First-principles data

When rhombohedral VAgTe2 in R-3m is calculated with LDA (remark: not the ground state), the density of states within about 0.2 eV of the Fermi level is 0.915 states/eV per atom, the mean Fermi velocity is 1.684 10⁵ m/s, the spin polarisation near the Fermi level is 90.61 % and the largest spin moment on one atom is 2.465 μB.
When CoZnTe2 in R-3m is calculated with r2SCAN, the density of states within about 0.2 eV of the Fermi level is 0.446 states/eV per atom and the mean Fermi velocity is 5.296 10⁵ m/s.
When hexagonal VAu2CS in P-6m2 is calculated with r2SCAN, the density of states within about 0.2 eV of the Fermi level is 0.745 states/eV per atom.
We ran rVV10 on tetragonal CuZnS2 in P4/nmm (at 2 GPa) and found that its density of states within about 0.2 eV of the Fermi level is 0.408 states/eV per atom.
When orthorhombic AlInNSb in Pmm2 is calculated with RPBE, the density of states within about 0.2 eV of the Fermi level is 0.324 states/eV per atom and the mean Fermi velocity is 7.111 10⁵ m/s.
We ran PBE on CoSi in P63/mmc and found that its density of states within about 0.2 eV of the Fermi level is 0.509 states/eV per atom and its energy relative to the P213 structure is 251.1 meV/atom.
We ran r2SCAN on Ti2ZrCN2 in P3m1 (+1% uniaxial strain along [1-100]) and found that its density of states within about 0.2 eV of the Fermi level is 0.373 states/eV per atom, its energy relative to the unstrained cell is 1.378 meV/atom and its uniaxial stress, positive in tension is 4.280 GPa.
When IrCuAl6 in P-6m2 (at 5 GPa) is calculated with BLYP, the density of states within about 0.2 eV of the Fermi level is 0.318 states/eV per atom.